DFT results

With PBE+D3(BJ), we obtain for BaSrO20 [P422] (+1% uniaxial strain along [110]) a DOS near E_F (about ±0.4 eV) of 0.592 states/eV per atom, an E(ε) − E(0) of 0.072 meV per atom and a uniaxial stress (tension positive) of 0.331 GPa.

Calculations on Hf2CN [Cm] with revTPSS yield a DOS near E_F (about ±0.4 eV) of 0.219 states/eV per atom.